Computed values

m-hafnia, substitutional Re impurity at the Hf site, spin magnetic moments of 2 and 3 μB in charge states -1 and -2, respectively / HISS (remark: a lower electronic state was found; one charge is never the lowest (negative U); the spin is unsure; the carrier changes its orbital on the way; one vibration describes it poorly; the host also self-traps holes; from an extrapolated curve; such barriers missed their lab check, and real ones can be far lower) / Marcus barrier for hole capture in charge state -2: 0.81 eV
diamond cubic Si (Fd-3m), Pt on Si's site next to Sn on Si's site, net spin 0 μB at charge 0 and 1 μB at charge -1 / DD-r2SCAN (remark: the spin is unsure; such barriers missed their lab check, and real ones can be far lower) / ΔE_b for e⁻ capture (Marcus), initial charge state 0: 0.02 eV / Marcus barrier for hole capture in charge state -1: 1.58 eV
alpha-gallium(III) nitride, substitutional Os impurity at the Ga site, spin magnetic moments of 2 and 1 μB in charge states +3 and +2, respectively / r²SCAN (remark: such barriers missed their lab check, and real ones can be far lower) / ΔE_b for e⁻ capture (Marcus), initial charge state +3: 1.76 eV / E_b,p (classical, CC diagram, q = +2 before capture): 0.09 eV / Marcus barrier for hole capture in charge state +2: 0.09 eV